First-principles data

PBEsol ΔSCF on r2SCAN+rVV10 geometries predicts that a C atom (bonded to N and 2 C, and to W of the surface; C-N 1.41 Å, C-C 1.42 to 1.45 Å, C-surface W 2.20 Å) of intact adsorbed benzotriazole on clean W(110) (surface coverage 0.88 nm⁻²) (remark: its lab check passed, but had no case like this) has a C 1s binding energy (referenced to the Fermi level, calibrated to one measured line) of 285.57 eV.